Simulation summary

DFT-HSE06 predicts that the (110) surface of Co3PdNi2 (P4/mmm) (7.1 Å film) has a spin polarization ratio near the Fermi energy of -3.81 %.

DFT-r2SCAN gives the (11-20) surface of CeAl2Ge2 (P-3m1) (8.5 Å film) (remark: doubtful) a spin polarization ratio near the Fermi energy of 36.56 %.

DFT-PBEsol gives the (100) face of orthorhombic Ni$_{3}$Cu (Imm2) (3.7 Å thick film) (remark: doubtful) a spin polarization ratio near the Fermi energy of -67.40 %.

DFT-PBEsol gives C14 Laves phase UNi$_{2}$ a spin polarization ratio near the Fermi energy of 24.40 % and a largest atomic spin magnetic moment of 1.055 Bohr magnetons.

OFR2 gives Mg on the Pt site (Mg$_\text{Pt}$) in L12 PtNi$_{3}$ (1-in-8 replacement) (remark: doubtful: the average over energy may be far from the value at the Fermi level itself, and can even change the other way) a spin polarization ratio near the Fermi energy of -54.78 %.

DFT-PBEsol gives the (10$\bar{1}$1) face of trigonal U$_{2}$PN$_{2}$ (P$\bar{3}$m1) (11.6 Å thick film) a spin polarization ratio near the Fermi energy of 56.03 %.

DFT-r2SCAN gives Fe on the Cu site (Fe$_\text{Cu}$) in rhombohedral Ba$_{2}$RhCu$_{2}$ (R$\bar{3}$m) (1-in-14 replacement) a spin polarization ratio near the Fermi energy of 1.16 % and a largest atomic spin magnetic moment of 2.979 Bohr magnetons.

DFT-r2SCAN predicts that the (100) face of orthorhombic La$_{3}$Cu$_{2}$Sn$_{2}$ (Immm) (6.6 Å thick film) (remark: doubtful) has a spin polarization ratio near the Fermi energy of 29.49 %.

DFT-HSE06 gives the (110) face of tetragonal Mg$_{2}$TiAu$_{3}$ (P4/mmm) (6.7 Å thick film) (remark: doubtful) a spin polarization ratio near the Fermi energy of -4.38 %.

DFT-PBEsol predicts that a neutral Mn-on-Yb antisite (Mn$_\text{Yb}$) in spinel Yb$_{2}$MnSe$_{4}$ (supercell size: 28 atoms) has a spin polarization ratio near the Fermi energy of 60.90 % and a largest atomic spin magnetic moment of 3.841 Bohr magnetons.

DFT-PBEsol predicts that the (001) face of monoclinic Fe$_{3}$Co$_{2}$Ni$_{7}$ (C2) (12.1 Å thick film) (remark: doubtful) has a spin polarization ratio near the Fermi energy of -64.15 %.

r²SCAN+rVV10 predicts that Cr on the Ti site (Cr$_\text{Ti}$) in corundum-type dititanium trioxide (R$\bar{3}$c) (Cr doping level: 12.5%) has a spin polarization ratio near the Fermi energy of -1.77 %, a net spin magnetisation per cell of 2.033 Bohr magnetons and a largest atomic spin magnetic moment of 2.441 Bohr magnetons.

DFT-PBEsol gives the (110) surface of MnPd2In (Fm-3m) (4.5 Å film) a spin polarization ratio near the Fermi energy of 9.07 % and a largest atomic spin magnetic moment of 4.095 Bohr magnetons.

DFT-HSE06 gives Fe on the Rh site (Fe$_\text{Rh}$) in hexagonal WRh$_{3}$ (P6$_{3}$/mmc) (1-in-18 replacement) a spin polarization ratio near the Fermi energy of -3.77 %, a net spin magnetisation per cell of 5.317 Bohr magnetons and a largest atomic spin magnetic moment of 3.006 Bohr magnetons.

DFT (LDA) predicts that trigonal Co$_{2}$NiCu$_{3}$ (P3m1) (remark: doubtful: the cells may be in different spin or electronic states, so their differences needn't come from the stated change) has a spin polarization ratio near the Fermi energy of -47.36 %.

DFT-PBEsol gives Mn on the Mg site (Mn$_\text{Mg}$) (next to 12 Mg) in cubic Mg$_{7}$Au (Fm$\bar{3}$m) (1-in-56 replacement) a spin polarization ratio near the Fermi energy of -0.74 % and a largest atomic spin magnetic moment of 3.441 Bohr magnetons.

DFT-r2SCAN predicts that the neutral Sr vacancy (V$_\text{Sr}$) in cubic LiSr$_{4}$Fe$_{3}$O$_{12}$ (Im$\bar{3}$m) (supercell size: 40 atoms) (remark: doubtful) has a spin polarization ratio near the Fermi energy of -39.41 %.

DFT-HSE06 predicts that the (110) face of tetragonal Hf$_{2}$FeCu (P4/mmm) (6.6 Å thick film) has a spin polarization ratio near the Fermi energy of -11.94 % and a largest atomic spin magnetic moment of 2.196 Bohr magnetons.

r²SCAN+rVV10 predicts that the (110) face of cubic MnRh$_{2}$Ga (Fm$\bar{3}$m) (4.2 Å thick film) has a spin polarization ratio near the Fermi energy of 32.56 % and a largest atomic spin magnetic moment of 4.159 Bohr magnetons.

DFT-r2SCAN predicts that the (11-20) surface of CoCu6Al (R-3m) (10.1 Å film) (remark: doubtful) has a spin polarization ratio near the Fermi energy of -14.55 %.

DFT-r2SCAN gives a neutral In vacancy in TmNi4In (F-43m) (24-atom cell) a spin polarization ratio near the Fermi energy of -51.87 % and a largest atomic spin magnetic moment of 1.671 Bohr magnetons.

DFT-PBEsol gives Fe on the vanadium site (Fe$_\text{V}$) (next to 4 Mo, 4 Pd and 6 V) in tetragonal V$_{3}$Mo$_{2}$Pd (P4/mmm) (1-in-12 replacement) (remark: doubtful) a spin polarization ratio near the Fermi energy of -5.21 % and a net spin magnetisation per cell of 2.934 Bohr magnetons.

DFT-r2SCAN gives Ni substituting for Cr in HfCrN (P4/nmm) (1 in 8) (remark: doubtful) a spin polarization ratio near the Fermi energy of -6.20 % and a largest atomic spin magnetic moment of 2.267 Bohr magnetons.

DFT-r2SCAN gives the (11$\bar{2}$0) face of rhombohedral CoCu (R$\bar{3}$m) (3.7 Å thick film) (remark: doubtful) a spin polarization ratio near the Fermi energy of -50.21 %.